Simulation summary

- ZnHfTiO5 [Pmma], (201) surface: r2SCAN surface energy 0.94 J/m2
- Li6 O13 Si3 Zn4 [P6_3], (10-10)-oriented surface: r2SCAN surface energy 0.95 J/m2